formula & space group & theory & cell length a [Å] & cell parameter along the b axis [Å] & c-axis length [Å] & density ρ [g/cm^3] & mean nearest-neighbour (NN) spacing [Å] & Fe–neighbour distance averaged over the 7 closest atoms [Å] \\
\hline
Al5CuFeLa & #5 & GGA-PBEsol & 8.153 & 9.641 & 3.975 & 4.787 & 2.475 & 2.434 \\